Simulation summary

* Cu5Si2 [Cmcm]: r2SCAN meta-GGA volume 12.5 Å^3/atom